Q: What does DFT (r2SCAN) give for As2HfLu [P-4m2, no. 115] (NM calculation)?
A: The formation energy per atom is -0.8 eV/atom.